First-principles data

amorphous HfO2 with 6.7×10¹⁴ OH/cm², (cyclopentadienyl)tris(dimethylamido)hafnium adsorbed on a full inhibitor layer of trimethoxy(phenyl)silane (bound by SiPh(OMe)3 + H* → SiC8H11O2* + CH4O; 2.5 per nm²), less one molecule per cell,, 1.19 nm² cell by transition-state theory on rev-vdW-DF2//r²SCAN+rVV10 (remark: not checked against measurements; one patch of a glass that a learned potential made; the reference layer relaxed to a lower form; with estimated vibrations) -> Arrhenius Ea for molecular desorption at 250 °C 0.84 eV, log10 of the molecular desorption rate constant in s⁻¹ at 150 °C 9.1, log10 of the molecular desorption rate constant in s⁻¹ at 250 °C 11.0, log10 of the molecular desorption rate constant in s⁻¹ at 350 °C 12.3
Ru(EtCp)(NC4H4)-exposed amorphous SiO2 (4.1 OH·nm⁻²) carrying O-Ru(EtCp)* from reaction with O-H*, with pyrrole released, H2 adsorbed, 1.45 nm² cell by transition-state theory on ωB97M-V//r²SCAN+rVV10 (remark: not checked against measurements; one patch of a glass that a learned potential made; the precursor's own reaction is doubtful; the slab has a lower form) -> Arrhenius Ea for molecular desorption at 250 °C 0.35 eV, log10 of the molecular desorption rate constant in s⁻¹ at 150 °C 11.0, log10 of the molecular desorption rate constant in s⁻¹ at 250 °C 11.8, log10 of the molecular desorption rate constant in s⁻¹ at 350 °C 12.3, log10 of the molecular desorption rate constant in s⁻¹ at 450 °C 12.7
clean Ru(0001) surface, bis(hexafluoroacetylacetonato)copper adsorbed on a full inhibitor layer of (dimethylamino)trimethylsilane (bound by SiMe3(NMe2) → SiC5H14N* + ½ H2; 1.9 per nm²), less one molecule per cell,, 1.57 nm² cell by transition-state theory on rev-vdW-DF2//r²SCAN+rVV10 (remark: not checked against measurements; with estimated vibrations) -> Arrhenius Ea for molecular desorption at 250 °C 3.15 eV, log10 of the molecular desorption rate constant in s⁻¹ at 150 °C -16.2, log10 of the molecular desorption rate constant in s⁻¹ at 250 °C -9.0, log10 of the molecular desorption rate constant in s⁻¹ at 350 °C -4.1
clean W(110) surface, WF6 adsorbed on a full inhibitor layer of acetic acid (bound by AcOH → C2H3O2* + ½ H2; 7.4 per nm²), 1.48 nm² cell by transition-state theory on rev-vdW-DF2//r²SCAN+rVV10 (remark: not checked against measurements; the adsorbed precursor is ionized, so this holds only at about one per cell; with estimated vibrations) -> Arrhenius Ea for molecular desorption at 400 °C 0.73 eV, log10 of the molecular desorption rate constant in s⁻¹ at 250 °C 8.4, log10 of the molecular desorption rate constant in s⁻¹ at 400 °C 10.0, log10 of the molecular desorption rate constant in s⁻¹ at 550 °C 11.0